DFT results

Calculations on the reaction Si2Cl6* → 2 SiCl3* on Si-terminated Mo5Si3(110) with RPBE//rev-vdW-DF2 (remark: the path may rise further; a lower path, on which other bonds change too, may exist; only an estimate, as no saddle converged; the reactant is unbound in this method, so this means little) yield a reaction barrier measured from the adsorbed reactant of 1.32 eV. Calculations on CHOH* ⟶ HCO* + H* at the Si-terminated (011) facet of PtSi (lattice constants b < a < c) with r2SCAN+rVV10//rev-vdW-DF2 (remark: the same calculation in rev-vdW-DF2 missed its lab check) yield a reaction barrier measured from the adsorbed reactant of 0.46 eV. With rev-vdW-DF2, we obtain for Ir(CH₂CHCH₂)* ⟶ Ir(CH₂CCH₂)* + H* at the Si-terminated (011) facet of IrSi (lattice constants b < a < c) (remark: this method missed its lab check; the barrier may be too low, as DFT didn't follow the whole path) a reaction barrier measured from the adsorbed reactant of 1.30 eV. With RPBE//rev-vdW-DF2, we obtain for Si₃H₈* → SiH₃SiH₂* + SiH₃* on Si-terminated C54-TiSi₂(111) (remark: an earlier saddle may be higher; it probably has a faster way to split; the reactant is unbound in this method, so this means little) a reaction barrier measured from the adsorbed reactant of 0.31 eV. With optB88-vdW//rev-vdW-DF2, we obtain for dissociation of adsorbed cyclo[CH₂CH₂CH₂CH₂CH] into cyclo[CH₂CH₂CH₂CHCH]* and H* on Al/Sc-terminated Al₃Sc(111) (remark: the same calculation in rev-vdW-DF2 missed its lab check) a reaction barrier measured from the adsorbed reactant of 0.64 eV. With r2SCAN+rVV10//rev-vdW-DF2, we obtain for the formation of 2 CH₃* from C₂H₆* on the Si termination of TiSi(210) (cell axes ordered b < c < a) (remark: the same calculation in rev-vdW-DF2 missed its lab check) a reaction barrier measured from the adsorbed reactant of 2.61 eV and a TS energy vs. gas-phase reactant of 2.20 eV. Calculations on the elementary step NH₃* → NH₂* + H* on NH-covered Rh(111) with 6.0 preadsorbed NH per nm² (slab cell with a surface area of 1.01 nm²) with r2SCAN+rVV10//rev-vdW-DF2 (remark: the same calculation in rev-vdW-DF2 missed its lab check on clean surfaces' barriers; the slab's lower magnetic state isn't used) yield a reaction barrier measured from the adsorbed reactant of 1.29 eV, a transition-state energy relative to the separately adsorbed products of 1.11 eV, a TS energy vs. gas-phase reactant of 0.44 eV and a change in transition-state energy from the clean surface, with both energies relative to the gas of 0.32 eV. With r2SCAN+rVV10//rev-vdW-DF2, we obtain for the decomposition of adsorbed Ta(CH₃CH(CH₂)CH₃)Cl₄ into adsorbed TaCl₄ and adsorbed CH₃CH(CH₂)CH₃ on the Al-terminated (110) surface of Al₃Ta (remark: the same calculation in rev-vdW-DF2 missed its lab check) a reaction barrier measured from the adsorbed reactant of 0.73 eV.